| crystal | symmetry | system | functional | result |
|---|---|---|---|---|
| rhombohedral GaInAsSb | R3m | - | PET-OMat-S (machine-learned potential) | atomic volume 30.2 Å^3/atom |
| InTe | R3m | sheet, 2 layers | PBE0@PBE | electron affinity χ 3.56 eV |